First-principles data

## Ti₂CuAg₃ (P-6m2), +1.5% biaxial strain parallel to (11-20)
r2SCAN meta-GGA results
strain normal to the (11-20) plane: -1.348 %

## 33R-SiC (R3m), -1% biaxial strain in the (11-20) plane
DFT (PBEsol) results
strain normal to the (11-20) plane: 0.377 %

## ScAlN₂ (P3m1), -1% biaxial strain parallel to (11-20)
r2SCAN meta-GGA results
strain normal to the (11-20) plane: 0.960 %

## Ga₅AlN₂P₄ (P3m1), -0.8% biaxial strain parallel to (11-20)
r2SCAN meta-GGA results
strain normal to the (11-20) plane: 0.593 %

## greenockite (cadmium sulfide), +1% biaxial strain parallel to (11-20)
r2SCAN meta-GGA results
strain normal to the (11-20) plane: -1.123 %

## β-tellurium trioxide, -1.5% biaxial strain parallel to (11-20)
r2SCAN meta-GGA results
strain normal to the (11-20) plane: 0.480 %

## InAl₄SbAs₄ (R3m), -0.5% biaxial strain parallel to (11-20)
HSE06 hybrid DFT results
strain normal to the (11-20) plane: 0.310 %

## RbPbTlBr₆ (P312), +1.5% biaxial strain parallel to (11-20)
r2SCAN meta-GGA results
strain normal to the (11-20) plane: -1.749 %

## Ni₂AgCuIn₂ (P3m1), -1% biaxial strain parallel to (11-20)
r2SCAN meta-GGA results
strain normal to the (11-20) plane: 1.020 %

## InGa3P3Sb (P3m1), -0.8% biaxial strain in the (11-20) plane
r2SCAN meta-GGA results
strain normal to the (11-20) plane: 0.620 %

## WC-type molybdenum phosphide, -1% biaxial strain parallel to (11-20)
r2SCAN meta-GGA results
strain normal to the (11-20) plane: 0.802 %

## delta′-niobium nitride (P6₃/mmc), -0.5% biaxial strain parallel to (11-20)
r2SCAN meta-GGA results
strain normal to the (11-20) plane: 0.312 %

## Al₃NPAs (P3m1), +0.5% biaxial strain parallel to (11-20)
r2SCAN meta-GGA results
strain normal to the (11-20) plane: -0.460 %

## LaYCu₂S₄ (P-3m1), +0.75% biaxial strain parallel to (11-20)
r2SCAN meta-GGA results
strain normal to the (11-20) plane: -0.846 %

## LaIrH₆ (R-3m), -1.2% biaxial strain parallel to (11-20)
r2SCAN meta-GGA results
strain normal to the (11-20) plane: 0.684 %

## Ta₂AlC MAX phase, -2% biaxial strain parallel to (11-20)
r2SCAN meta-GGA results
strain normal to the (11-20) plane: 1.627 %

## RbPtO₆I (P312), +0.8% biaxial strain parallel to (11-20)
r2SCAN meta-GGA results
strain normal to the (11-20) plane: -0.518 %

## HgTe (P3221), +1% biaxial strain in the (11-20) plane
HSE06 hybrid DFT results
strain normal to the (11-20) plane: -0.152 %

## h-MgO (P63/mmc), +1.5% biaxial strain in the (11-20) plane
r2SCAN meta-GGA results
strain normal to the (11-20) plane: -1.548 %

## LaInSi₂ (P-3m1), -1.5% biaxial strain parallel to (11-20)
r2SCAN meta-GGA results
strain normal to the (11-20) plane: 1.264 %

## KSrRhF6 (P312), +1.5% biaxial strain in the (11-20) plane
r2SCAN meta-GGA results
strain normal to the (11-20) plane: -1.817 %

## wurtzite aluminum nitride, -1.6% biaxial strain parallel to (11-20)
r2SCAN meta-GGA results
strain normal to the (11-20) plane: 1.056 %

## hcp iron (P6₃/mmc), +1.5% biaxial strain parallel to (11-20)
r2SCAN meta-GGA results
strain normal to the (11-20) plane: -0.858 %

## Ba₂AgCu (R3m), -2% biaxial strain parallel to (11-20)
r2SCAN meta-GGA results
strain normal to the (11-20) plane: 1.349 %

## InGa₅P₃Sb₃ (P3m1), -3% biaxial strain parallel to (11-20)
r2SCAN meta-GGA results
strain normal to the (11-20) plane: 2.207 %

## wurtzite ZnTe (P63mc), +1% biaxial strain in the (11-20) plane
HSE06 hybrid DFT results
strain normal to the (11-20) plane: -0.690 %

## wurtzite magnesium selenide, +1.5% biaxial strain parallel to (11-20)
r2SCAN meta-GGA results
strain normal to the (11-20) plane: -1.417 %

## WC-type hafnium monosulfide (P-6m2), -2.4% biaxial strain parallel to (11-20)
r2SCAN meta-GGA results
strain normal to the (11-20) plane: 2.117 %

## Zn₂STe (P3m1), -1.2% biaxial strain parallel to (11-20)
HSE06 hybrid DFT results
strain normal to the (11-20) plane: 0.975 %

## Ca4N2ClI (R-3m), -2.4% biaxial strain in the (11-20) plane
HSE06 hybrid DFT results
strain normal to the (11-20) plane: 1.272 %

## NiAs-type TiSe (P63/mmc), -2% biaxial strain in the (11-20) plane
r2SCAN meta-GGA results
strain normal to the (11-20) plane: 2.224 %

## CdGa₄Bi₄Te (R3m), -1.5% biaxial strain parallel to (11-20)
r2SCAN meta-GGA results
strain normal to the (11-20) plane: 1.074 %